DFT results

With r2SCAN+rVV10, we obtain for Bi₄Pd₃CaSr₂ [P4̄m2] a ⟨q_Bader⟩(Sr) of 1.43 e, a ⟨q_Bader⟩(Ca) of 1.34 e, a ⟨q_Bader⟩(Pd) of -0.75 e and a ⟨q_Bader⟩(Bi) of -0.49 e. Calculations on V3ZnC2 [P63/mmc] with DFT (r2SCAN) yield a total magnetic moment per atom of 0.00 μB per atom. Calculations on C14H18O3 [P1] with r2SCAN+rVV10 shifted to the HSE06 gap yield a principal index of refraction at λ = 589 nm with vibration direction 50° from c of 1.66, a 589 nm refractive index along an indicatrix axis inclined at 52° to b of 1.68 and a principal index of refraction at λ = 589 nm with vibration direction 41° from c of 1.78. Calculations on Ir₃Hf₂Si [R3̄m] with DFT (r2SCAN) (remark: metallic, and in good metals electrons carry most of the heat) yield a ratio of bulk modulus to shear modulus of 2.14, a longitudinal wave velocity of 4.95 km s⁻¹, a shear sound velocity of 2.66 km s⁻¹, a mean sound velocity vm of 2.97 km s⁻¹, a Debye temperature TD of 351 K and a minimal lattice thermal conductivity (k_min) of 0.90 W/mK. Calculations on C₁₈H₁₂N₂O₂Pt [P2₁/c] with r2SCAN+rVV10 yield a me* (DOS) of 6.2 m_0, an effective density of states in the conduction band at room temperature of 3.8e+20 per cm³, an energy separation to the next conduction band of 0.00 eV, a valence-band hole effective mass of 4.4 m_0, a hole DOS mass mdh of 8.4 m_0 and a 300 K effective density of valence-band states NV of 6.1e+20 per cm³. With DFT (r2SCAN), we obtain for IrRu₃O₈ [Immm] an elastic shear modulus of 108 GPa, a Young's modulus E of 285 GPa, a Poisson's ratio of 0.32, a ρ_calc of 8.22 g/cm3, an inverse volume compressibility of 261 GPa and a universal elastic anisotropy index of 3.2. Calculations on UMg₂Li₃Se₆ [C2/m] with DFT (r2SCAN) yield a U 6d orbital occupancy per atom of 2.7, a U 5f orbital occupancy per atom of 2.9, a U 5f-band center vs. VBM (occupied states) of -0.58 eV, a Se 4p orbital occupancy per atom of 4.9 and a Se 4p-band center vs. VBM (occupied states) of -1.72 eV. With hybrid DFT (HSE06), we obtain for Cr₂Sc₂O₇ [C2/m] a size of the largest magnetic moment inside any chromium atomic sphere of 1.52 μB.